DFT results

formula & symmetry & functional & remark & formation enthalpy [eV per atom] \\
\hline
HfNbO4 & P-4m2 & r2SCAN meta-GGA & doubtful: it includes the strain energy of another functional's geometry & -3.23 \\